Calculated properties

Q: What does rev-vdW-DF2 give for SiPh(OMe)3 adsorbed on TiN(111), with a full layer of O in the places of the next N (molecularly adsorbed at 0.68 per nm²) (remark: an idealized termination; a bond of the surface opens)?
A: The shortest bond from adsorbate O to surface Ti is 2.18 Å.